DFT results

calcium hexafluorozirconate (CaZrF6) [P21/m, #11] by r2SCAN meta-GGA => formation energy -4.1 eV/atom
BBaLiS3 [P21/c, #14] by r²SCAN+rVV10 => density 3.28 g/cm³, energy above competing phases -18 meV/atom, cohesive energy 4.74 eV/atom